{"compound": "(101̄1) Sr₃Pt₂ surface", "space_group": "R3̄", "method": "r²SCAN+rVV10", "γ_surf [J/m2]": 0.68}
{"compound": "(0001) Zr₅Pb₃O surface", "space_group": "P6₃/mcm", "method": "DFT-r2SCAN", "γ_surf [J/m2]": 1.14}
{"compound": "(110) SrAl₃ surface", "space_group": "Cmcm", "method": "DFT-r2SCAN", "γ_surf [J/m2]": 0.80}
{"compound": "(001) V₃B₄ surface", "space_group": "Immm", "method": "DFT-r2SCAN", "γ_surf [J/m2]": 3.80}